When CdHgTe2 in R3m is calculated with PBEsol, the formation enthalpy is -0.27 eV per atom.

When ZrNi6Si6 in P6/mmm is calculated with BLYP, the formation enthalpy is -0.32 eV per atom.

When Pt2Pd2GeSi3 in Pm is calculated with WC (remark: doubtful: it includes the strain energy of another functional's geometry), the formation enthalpy is -0.61 eV per atom.

When PdCo2Si6 in P-3m1 is calculated with PBEsol, the formation enthalpy is -0.49 eV per atom.

We ran MACE-MPA-0 (machine-learned potential) on Hg2BiCl in R3m and found that its formation enthalpy is -0.17 eV per atom.

We ran PW91 on ZrTi3O8 in Cm (remark: doubtful: it includes the strain energy of another functional's geometry) and found that its formation enthalpy is -3.25 eV per atom.

When PdNi3Si4 in Pm is calculated with PBEsol (remark: doubtful: it includes the strain energy of another functional's geometry), the formation enthalpy is -0.56 eV per atom.

When Mg2Cu4S3Te3 in P3m1 is calculated with LDA (remark: doubtful: it includes the strain energy of another functional's geometry), the formation enthalpy is -0.38 eV per atom.

When Al4P2AsSb in R3m is calculated with PW91 (remark: doubtful: it includes the strain energy of another functional's geometry), the formation enthalpy is -0.47 eV per atom.

When BaCaMn2O6 in P4/mmm is calculated with PBE (remark: not the ground state), the formation enthalpy is -2.17 eV per atom.

When CdCuB4H16 in Cmm2 is calculated with PBEsol, the formation enthalpy is 0.07 eV per atom.

We ran PBE on Sr3Ti2SnO9 in P4/mmm and found that its formation enthalpy is -2.82 eV per atom.